| compound | theory | result |
|---|---|---|
| Ir Σ11(113) GB (3× supercell) with S substituted at its most open site | LDA (Quantum ESPRESSO, on a learned potential's structure) | average segregation energy per defect -0.42 eV |
| Cu Σ9(221) GB with two C interstitials (sites 1 and 3) and one substitutional C atom (large-volume site) | r2SCAN (our DFT code, relaxing) | average segregation energy per defect -1.03 eV; grain boundary energy -1.71 J m⁻²; excess volume 1.15 angstrom |
| W Σ5(310) GB (2× cell) with Cl_i (site 1) + S_W (loose site) | PET-MAD (a learned potential) | average segregation energy per defect -2.38 eV; excess volume 1.16 angstrom |
| Σ = 5 (210) CSL boundary in Cu containing a monovacancy at the site of large atomic volume | PET-MAD (a learned potential) | average segregation energy per defect -1.12 eV; grain boundary energy 1.05 J m⁻²; excess volume 0.230 angstrom |
| a Σ11(113) grain boundary in Rh with S for its roomy atom | r2SCAN (our DFT code, relaxing) | average segregation energy per defect -0.998 eV; grain boundary energy -0.844 J m⁻²; excess volume 1.21 angstrom; GB resistance-area product (RA) 0.5623 fΩ m² |
| (10-15) ruthenium grain boundary doped with S interstitially in void 1 and substitutionally on the loosely packed Ru site | PET-MAD (a learned potential) | average segregation energy per defect -0.873 eV; grain boundary energy 0.827 J m⁻²; excess volume 0.928 angstrom |
| Σ13(320) GB in Mo with S substituting for Mo at the compressed site (2× supercell) | PET-MAD (a learned potential) | average segregation energy per defect -1.74 eV; excess volume 0.321 angstrom |
| Σ17(410) Cu GB with O_i at site 1 | PET-MAD (a learned potential, grain ang: 18, relaxed ang: 14) | average segregation energy per defect -1.04 eV; grain boundary energy 0.328 J m⁻²; excess volume 0.568 angstrom |
| 2-fold supercell of the Σ5(310) tungsten grain boundary with boron and carbon co-segregated to interstitial sites 1 and 2 respectively | PET-MAD (a learned potential) | average segregation energy per defect -3.13 eV; grain boundary energy -1.01 J m⁻²; excess volume 0.630 angstrom |
| Σ13(510) W grain boundary with B and O at interstitial sites 1 and 2, respectively | PET-MAD (a learned potential) | average segregation energy per defect -3.24 eV; grain boundary energy -1.83 J m⁻²; excess volume 0.542 angstrom |
| Σ9(221) cobalt grain boundary containing an interstitial carbon impurity at position 1 | PET-OMATPES (a learned potential) | average segregation energy per defect -0.545 eV; grain boundary energy 0.864 J m⁻²; excess volume 0.281 angstrom |
| a (10-13) grain boundary in Ru with O for its roomy atom and O for its tight atom | PET-MAD (a learned potential) | average segregation energy per defect -1.09 eV; grain boundary energy -0.939 J m⁻²; excess volume 0.877 angstrom |
| (11-22) grain boundary in Ru with interstitial C at site 1 | r2SCAN (our DFT code, on a learned potential's structure, coarse mesh) | average segregation energy per defect -0.955 eV; grain boundary energy 0.144 J m⁻² |
| Σ27(115) CSL boundary in rhodium with Si interstitials in voids 1 and 2 | PET-MAD (a learned potential) | average segregation energy per defect -0.909 eV; excess volume 1.34 angstrom |
| a Σ13(510) grain boundary in W with H in hole 1 and H in hole 3 | PET-MAD (a learned potential) | average segregation energy per defect -1.01 eV; excess volume 0.371 angstrom |
| Σ11(332) grain boundary in Cu with S for its roomy atom and its tight atom taken out | PET-MAD (a learned potential) | average segregation energy per defect -0.646 eV; excess volume 0.769 angstrom |
| Mo Σ9(114) GB with O substituted at the compressed site | PET-MAD (a learned potential) | average segregation energy per defect -2.13 eV; grain boundary energy 0.229 J m⁻²; excess volume 0.551 angstrom |
| B-doped W Σ9(221) grain boundary (interstitial positions 1 and 3 both occupied) | PET-MAD (a learned potential) | average segregation energy per defect -2.92 eV; grain boundary energy -0.382 J m⁻²; excess volume 0.667 angstrom |
| (10-14) grain boundary in Ru with a vacancy at the loose site in a 2-fold supercell | PET-MAD (a learned potential) | average segregation energy per defect 0.0250 eV; grain boundary energy 2.19 J m⁻²; excess volume 0.428 angstrom |
| Co Σ17(410) GB with B and S interstitials at sites 1 and 2, respectively | PET-OMATPES (a learned potential) | average segregation energy per defect -1.86 eV; grain boundary energy -0.901 J m⁻²; excess volume 0.814 angstrom |
| a Σ17(410) grain boundary in W with F in hole 1 | PET-MAD (a learned potential) | average segregation energy per defect -4.24 eV; excess volume 0.494 angstrom |
| Mo Σ3(112) grain boundary with a vacancy at the loose site (2-fold supercell) | r2SCAN (VASP, on a learned potential's structure, coarse mesh) | average segregation energy per defect -0.429 eV; grain boundary energy 2.48 J m⁻² |
| a (10-13) grain boundary in Ru, second form, with O for its roomy atom and S for its tight atom | PET-MAD (a learned potential) | average segregation energy per defect -0.764 eV; grain boundary energy -0.182 J m⁻²; excess volume 1.24 angstrom |
| Cu Σ11(332) grain boundary with O at interstitial site 2 and S substituted at the tight site | PET-MAD (a learned potential) | average segregation energy per defect -0.341 eV; grain boundary energy 0.404 J m⁻²; excess volume 0.962 angstrom |